Calculated properties

Task: estimate the r2SCAN meta-GGA result for AlGaS3 (space group Cc, No. 9).
Answer: 46 component of the elastic stiffness tensor in Voigt notation -2.3 GPa

Task: estimate the r2SCAN meta-GGA result for Zn2Ge2As3P (space group C2, No. 5).
Answer: 11 component of the elastic stiffness tensor in Voigt notation 134 GPa, 12 component of the elastic stiffness tensor in Voigt notation 51.8 GPa, 13 component of the elastic stiffness tensor in Voigt notation 34.0 GPa, 22 component of the elastic stiffness tensor in Voigt notation 117 GPa, 23 component of the elastic stiffness tensor in Voigt notation 51.8 GPa and 33 component of the elastic stiffness tensor in Voigt notation 134 GPa

Task: estimate the r2SCAN+U and PBEsol+U result for V4SiSe4S4 (space group F-43m, No. 216).
Answer: 46 component of the elastic stiffness tensor in Voigt notation 0.1 GPa

Q: What does r2SCAN meta-GGA give for CuAgY2O4 (space group P-6m2, No. 187)?
A: The 11 component of the elastic stiffness tensor in Voigt notation is 185 GPa, the 12 component of the elastic stiffness tensor in Voigt notation is 65.5 GPa, the 13 component of the elastic stiffness tensor in Voigt notation is 85.7 GPa, the 33 component of the elastic stiffness tensor in Voigt notation is 275 GPa and the 44 component of the elastic stiffness tensor in Voigt notation is 11.1 GPa.